Compound & Functional & Remark & Intrinsic activation energy of the surface step, from the adsorbed reactant [eV] \\
\hline
*CH$_{3}$C(O)CH$_{2}$O → *CH$_{3}$C(CH$_{2}$)O + *O over Cu(111) & rev-vdW-DF2 & this method missed its lab check & 0.99 \\